compound & space group & lab value & method & result \\
\hline
manganese ditelluride (MnTe2) & P-3m1 & MnTe2 (Pa-3): density = 6.15 g/cm³ (from lattice constant) & r2SCAN meta-GGA & density 6.29 g/cm³; energy above competing phases 2 meV/atom; states at Fermi level 0.41 per eV per atom \\
BaGeO6S & P2_1 & - & r²SCAN+rVV10 & magnetic moment 0.00 μB per atom \\
Nb5ZrC6 & C2/m & - & r2SCAN meta-GGA & bulk modulus 298 GPa \\
Au3MoP2 & P2_1 & - & r²SCAN+rVV10 & density 12.73 g/cm³; energy above competing phases 70 meV/atom; cohesive energy 4.31 eV/atom; states at Fermi level 0.29 per eV per atom \\
CsCeBO3CN2 & P-1 & - & HSE06 hybrid DFT & theoretical least direct gap 2.44 eV \\
FeMoO3 & R-3 & - & r²SCAN+U & magnetic moment 0.00 μB per atom \\
NbY2S5 & P1 & - & r²SCAN+rVV10 & volume 19.8 Å³ per atom \\
Ge3WN6 & P2_1/m & - & r2SCAN meta-GGA & formation energy -0.17 eV per atom \\